Computed values

r2SCAN gives B at a Σ = 11 (332)[11̄0] symmetric tilt GB in body-centred cubic Mo (substituting for Mo 1.9 Å from the boundary plane, one solute atom per 0.93 nm²) (remark: this method missed its lab check) a segregation energy with respect to the interstitial solute in bulk Mo (negative if bound) of -1.15 eV.